Computed values

With transition-state theory on rev-vdW-DF2//r2SCAN+rVV10, we obtain for the ligand transfer F* + ZrCl4 → Cl* + ZrFCl3, which hands Cl to a top Si atom (originally bonded to 3 O and 1 F) on α-cristobalite SiO<sub>2</sub>(101) with an F coverage of 4.9 nm⁻² (1.63 nm² surface cell) (remark: r2SCAN+rVV10 missed its lab check on barriers; a higher saddle may lie on the way) a base-10 logarithm of the forward rate per unoccupied site in s⁻¹, from the gas at 1 Torr, 150 °C of -8.3, a base-10 logarithm of the forward rate per unoccupied site in s⁻¹, from the gas at 1 Torr, 250 °C of -6.7, a base-10 logarithm of the forward rate per unoccupied site in s⁻¹, from the gas at 1 Torr, 350 °C of -5.5, a log10 of the rate coefficient in s⁻¹ for crossing the activation barrier from the adsorbed state, 150 °C of 0.0, a log10 of the rate coefficient in s⁻¹ for crossing the activation barrier from the adsorbed state, 250 °C of 2.2 and a log10 of the rate coefficient in s⁻¹ for crossing the activation barrier from the adsorbed state, 350 °C of 3.7.
Calculations on one triplet O2 molecule in amorphous GeO2 (at one cell's bottleneck, in a ring of 7 Ge and 7 O atoms, centred 2.33 Å from the nearest atom of the undisturbed glass, closest contact O to O 2.65 Å) with r2SCAN on r2SCAN+rVV10 geometries (remark: not checked against measurements; a learned potential made the glass; the search can miss sites where the gas takes an electron or reacts) yield an E<sub>a</sub> for permeation (highest transition state on the easiest route through the glass vs. the free gas) of 0.45 eV and an energy barrier for diffusion along the easiest path through the glass (highest point minus lowest-energy site) of 0.53 eV.
Calculations on an O atom (bonded to 3 Ga at 1.85 to 1.91 Å) in amorphous In-Ga-O with In:Ga = 1:2 (pristine structure from quench run 8) with HSE06 on r2SCAN geometries (remark: such values missed their lab check; a learned potential made the glass) yield a C_Q (e²qQ/h) of ¹⁷O of 6.26 MHz.
Calculations on an In atom (neighbours O at 2.08, 2.10, 2.14, 2.27 and 2.36 Å; nearest metal Zn at 3.00 Å) in In-Ga-Zn oxide (amorphous, 1:3:6 metal atomic ratio) (pristine structure from quench run 6) with HSE06 ΔSCF on r2SCAN geometries (remark: not checked against measurements; a learned potential made the glass) yield an In 3d chemical shift in binding energy, referenced to the average of all In sites in the defect-free film of 0.44 eV.
With r2SCAN, we obtain for an In atom (bonded to 5 O at 2.01 to 2.26 Å) in amorphous In-Zn-O with In:Zn = 5:1 (pristine structure from quench run 5) (remark: such values missed their lab check, which had only other elements; a learned potential made the glass; the sign means little, as η is near 1) a quadrupole coupling constant C_Q of ¹¹⁵In of 246 MHz and a quadrupolar asymmetry of 0.92.
With rev-vdW-DF2 on r2SCAN+rVV10 geometries, we obtain for the reaction Si-Si + NH3 → Si-NH2 + H-Si of one molecule with one Si-Si bond in Si<sub>40</sub>O<sub>70</sub> model of amorphous SiOₓ with x = 1.75 (a single Si–Si bond, 2.3 Å, chosen for a low product, whose attacked Si has 3 O and 1 Si nearest neighbours and whose leaving Si has 3 O and 1 Si at angles of 110°, 110° and 111° to it) (remark: not checked against measurements; the glass is a bond-switching model) an energy of the molecular precursor state relative to the gas-phase molecule plus the empty glass of 0.02 eV.
Calculations on a short-circuited metal/insulator/metal stack of monoclinic P21/c ZrO<sub>2</sub>(001) with N-terminated TiN(111) contacts on both sides (8 cation planes thick, clamped to the polar phase's lattice, twofold axis a along the polar phase's long axis, rock-salt TiN strained to fit the film, abrupt single-domain model, at the wider of its two interfaces) with r2SCAN+rVV10 (remark: not checked against measurements; the film didn't stay uniform, so its phase and any polarization are only the starting ones; an electrode reconstructed; the film reconstructed here) yield a density of atomic contacts across the interface between film-side O and electrode-side Ti of 5.0 per nm², a shortest distance from a film oxygen atom to an electrode titanium atom of 1.84 Å, a mean separation of film O and electrode Ti atoms in contact across the interface of 1.93 Å, a density of atomic contacts across the interface between film-side Zr and electrode-side N of 5.0 per nm², a shortest distance from a film zirconium atom to an electrode nitrogen atom of 2.20 Å and a mean separation of film Zr and electrode N atoms in contact across the interface of 2.43 Å.
Calculations on the band of the C-O stretch of O bonded to C and three Mo (one mode per cell) at the reacting site after the step W(CO)6 → W(CO)5* + CO* on adsorbate-free Mo(110) (cell area 1.1 nm²) with rev-vdW-DF2 (remark: the product may have lower forms) yield a d<sub>avg</sub> of the bonds involved in the stretching mode of 1.355 Å.
With PBEsol ΔSCF on r2SCAN geometries, we obtain for a Si atom (bonded to 3 O at 1.65 to 1.67 Å and 1 N at 1.65 Å; bonded to the added N; 5.4 Å into the amorphous SiO2 from the electrode's outer plane) at N on O's site (4.4 Å into the amorphous SiO2 from the electrode's outer plane) in a stack of Ru(0001)–amorphous SiO<sub>2</sub>–Ru(0001) junction with O added at an areal density of 1.1 nm⁻² (remark: atoms' shifts narrowly missed their lab check; one small model of the interface; the shift's zero is unsure by a few tenths of an eV; the frozen core made Si's shifts 12% too large in test molecules) a Si 2p CLS vs. the mean BE 3–5.5 Å from the metal in defect-free a-SiO<sub>2</sub> of -2.34 eV, an initial-state part of the Si 2p XPS chemical shift, measured from the mean line position 3–5.5 Å away from the metal in amorphous SiO<sub>2</sub> with the defect absent of -1.41 eV and a final-state component of the Si 2p CLS vs. the mean line in defect-free a-SiO<sub>2</sub> at 3–5.5 Å from the metal of -0.93 eV.
With RPBE//rev-vdW-DF2, we obtain for the reaction N2H4* → NH2NH* + H* on Ir(211) precovered with 1.6 (EtCp) per nm² (1.82 nm² cell) an activation barrier relative to the adsorbed reactant of 0.68 eV and an activation energy of the reverse reaction from the separately adsorbed products of 1.38 eV.
With r2SCAN+rVV10, we obtain for the band of the antisymmetric C-H stretch of CH3 bonded to Al (2 modes per cell) at the reacting site after the step O-H* + AlMe3 → O-AlMe2* + CH4 on hydroxylated m-HfO<sub>2</sub>(-111) (2.3 terminal OH and 2.3 μ-OH per nm²) (cell area 1.3 nm²) (remark: such values missed their lab check in r2SCAN+rVV10; the product may have lower forms) a mean harmonic wavenumber weighted by IR intensity of 3070 1/cm, a fundamental frequency in the Morse oscillator model of 2942 1/cm and a vibrational wavenumber in the harmonic approximation with hydrogen exchanged for deuterium of 2268 1/cm.
With HSE06 on r2SCAN geometries, we obtain for an O atom (bonded to 1 Ga and 2 Zn; 2.79 Å from the defect) at an O vacancy holding two H (charge 0; as two H on metals; the missing O was bonded to 1 Ga and 3 Zn; nearest metals Ga at 1.8 Å, Zn at 2.1 Å, Zn at 2.2 Å, Zn at 3.1 Å and Zn at 3.2 Å) in amorphous Ga-Zn oxide (Ga:Zn = 1:2) (remark: such values missed their lab check; a learned potential made the glass; includes a lasting rearrangement of the glass) a C_Q (e²qQ/h) of ¹⁷O of 5.83 MHz.